We ran HSE06-D3(BJ)//r²SCAN+rVV10 on the reaction N-H* + Hf(NMe2)4 → N-Hf(NMe2)3* + HNMe2 (first ligand exchange) on β-Si₃N₄ (0001) surface with NH₂ and NH densities of 6.0 and 6.0 nm⁻², respectively (periodic surface cell, 1.50 nm²) (remark: r2SCAN+rVV10 missed its lab check on barriers) and found that its forward reaction barrier from the adsorbed state is 0.75 eV, its ETS relative to separated reactants is -0.20 eV, its reverse reaction barrier relative to the adsorbed product state is 0.59 eV and its overall energy barrier including desorption (largest rise from any state to a later one) is 0.75 eV.
When the etch step (*O)3Si(OH) + HF(g) + H2O(g) → (*O)2SiF(OH) + *OH + H2O(g) (HF breaking the Si-O back bond, with H2O as the proton's relay) on amorphous SiO₂ surface bearing 4.1 OH per square nanometre (Si site, starting Si-O bonds (Å): 1.59, 1.61, 1.64, 1.65, cell 1.45 nm²) is calculated with ωB97M-V//r²SCAN+rVV10 (remark: r2SCAN+rVV10 missed its lab check on barriers; one patch of a glass that a learned potential made; one site of one small amorphous model; the surface is metastable, as it has a lower form), the intrinsic barrier from the adsorbed state is 0.97 eV, the transition state energy with respect to the separated reactants is -0.31 eV and the activation energy of the reverse reaction, measured from the adsorbed products is 1.51 eV.
We ran r²SCAN+rVV10 on the reaction PH2(tBu) → PH2* + tBu* (opening one of the surface's Si-Si bonds; PH2(tBu) = (tert-butyl)phosphine) on Si(100)-(2×1):H with one H per dimer atom (simulation cell cross-section 1.18 nm²) (remark: this method missed its lab check on barriers) and found that its transition-state energy relative to the adsorbed state is 2.11 eV and its ETS relative to the separated reactants is 1.79 eV.
We ran optB88-vdW//r²SCAN+rVV10 on the reaction C2H3O2* + H2O → AcOH + OH* at a full inhibitor layer of acetic acid (bound by AcOH → C2H3O2* + ½ H2; 5.6 per nm²) on clean TiN(100) (simulation cell cross-section 1.78 nm²) (remark: r2SCAN+rVV10 missed its lab check on layers' densities and losses; a higher saddle may lie on the way; the saddle may be that of another motion; the top comes before the co-reactant splits) and found that its transition-state energy relative to the adsorbed state is 1.34 eV and its ETS relative to the separated reactants is 0.64 eV.
We ran HSE06-D3(BJ)//r²SCAN+rVV10 on the reaction SiH2* → SiH* + H* (decomposition of an adsorbed fragment; the group's H moves to a surface Si atom that is bonded to its site) bridging neighbouring atoms of two dimers in one row (Si and Si) on otherwise clean Si(001)-2×1, with one Ge atom just under the site (2.36 nm² cell) (remark: r2SCAN+rVV10 missed its lab check on barriers; a state with two lone dangling bonds may have a lower, spin-polarized form) and found that its activation energy Ea is 1.04 eV and its reverse barrier is 0.74 eV.
When the reaction C2H4(g) → C2H4* (addition to dangling bonds; one C atom bonds to the bare site) at a bare C atom on diamond (111) face with all other surface sites capped by H atoms (neighbouring C atom carrying H, lateral cell area 0.88 nm²) is calculated with RPBE//r²SCAN+rVV10 (remark: r2SCAN+rVV10 missed its lab check on barriers; a barrierless path may exist), the forward reaction barrier from the adsorbed state is 0.61 eV, the ETS relative to separated reactants is 0.75 eV, the reverse barrier is 0.42 eV and the ΔE‡_overall, largest rise from any state to a subsequent one is 0.75 eV.
We ran optB88-vdW//r²SCAN+rVV10 on the reaction [C5H4N]* + Mo(PhEt)2 → [C5H4N]Mo(PhEt)* + PhEt (Mo(PhEt)2 = bis(ethylbenzene)molybdenum) at a full inhibitor layer of pyridine (bound by pyridine → C5H4N* + ½ H2; 4.7 per nm²) on clean tungsten (110) surface (simulation cell cross-section 1.48 nm²) (remark: not checked against measurements; from a constrained structure, not a true saddle) and found that its transition-state energy relative to the adsorbed state is 5.23 eV.
When the reaction SiH3* + H* → SiH2* + H2(g) (elimination from an adsorbed fragment; the group's H leaves with the other site's H) at two neighbouring atoms of a step's edge (Si-SiH3 and Si-H) on 4H-polytype SiC, (0001̄) surface with bilayer steps, remaining dangling bonds terminated by H (periodic surface cell, 2.62 nm²) is calculated with HSE06-D3(BJ)//r²SCAN+rVV10 (remark: not checked against measurements), the activation energy Ea is 3.18 eV and the reverse reaction barrier relative to the adsorbed product state is 1.75 eV.
When the reaction O-Hf(NMe2)3* + H2O → O-Hf(NMe2)2(OH)* + HNMe2 (co-reactant's ligand exchange; following O-H* + Hf(NMe2)4 → O-Hf(NMe2)3* + HNMe2; the grafted Hf is bonded to one O and one OH of the surface) on amorphous HfO₂ with an areal OH density of 6.7 groups/nm² (periodic surface cell, 1.19 nm²) is calculated with rev-vdW-DF2//r²SCAN+rVV10 (remark: r2SCAN+rVV10 missed its lab check on barriers; a barrierless path may exist; one patch of a glass that a learned potential made; the barrier may be largely the molecule's release from another site), the forward reaction barrier from the adsorbed state is 0.12 eV, the ETS relative to separated reactants is -0.60 eV, the reverse reaction barrier relative to the adsorbed product state is 0.68 eV and the overall energy barrier including desorption (largest rise from any state to a later one) is 0.44 eV.
We ran r²SCAN+rVV10 on the reaction TiBr4 → TiBr3* + Br* on clean ruthenium (0001) surface (simulation cell cross-section 1.01 nm²) (remark: this method missed its lab check on barriers; a higher saddle may lie on the way; other bonds change too; the adsorbed molecule has a nearly broken bond) and found that its transition-state energy relative to the adsorbed state is 0.11 eV.
When the reaction EtOH → OEt* + H* (by O-H scission; EtOH = ethanol) on clean molybdenum (110) surface (simulation cell cross-section 1.12 nm²) is calculated with r²SCAN+rVV10 (remark: this method missed its lab check on barriers), the transition-state energy relative to the adsorbed state is 0.26 eV and the ETS relative to the separated reactants is -0.83 eV.
We ran PBE0-D3(BJ) on r²SCAN+rVV10 geometries on the reaction Si-CH3 + H2 → Si-H + CH4 of one molecule with one Si-CH3 bond in organosilicate glass (SiCOH) with one methyl group to three Si (modelled as Si30C10O55H30) (at the bond with the lowest transition state found) (remark: barely checked against measurements; the glass is a bond-switching model; probably about 0.2 eV too low, to judge by coupled cluster on molecules) and found that its E_act with respect to the molecule's most favorable state next to the bond is 2.57 eV.
When the etch step *Cu + *Br → CuBr(g) (the Cu is an adatom, and takes Br from the terrace) on Cu(111) with 1.1×10¹⁴ Br/cm² on its terrace (0.88 nm^2 surface supercell) is calculated with r²SCAN+rVV10 (remark: not checked against measurements), the energy barrier is 0.11 eV, the activation energy of the reverse reaction, measured from the adsorbed products is 0.04 eV and the overall barrier including desorption (largest rise from any state to a later one) is 2.92 eV.
We ran rev-vdW-DF2//r²SCAN+rVV10 on the reaction In(CH3)2* → InCH3* + CH3* (decomposition of an adsorbed fragment; the group's CH3 moves to a surface Ga atom that is three or more bonds from its site, and its In atom bonds to a surface N atom that is two bonds from its site) at two bonded surface atoms (Ga-H and N-In(CH3)2) on GaN (101̄0) surface, otherwise clean (periodic surface cell, 1.32 nm²) (remark: r2SCAN+rVV10 missed its lab check on barriers; the surface rearranged as it relaxed) and found that its activation energy Ea is 0.18 eV and its reverse barrier is 0.45 eV.